At the r2SCAN level, Ag3Hf2F14 (space group C2/m) shows a net spin moment of 0.00 Bohr magnetons per atom.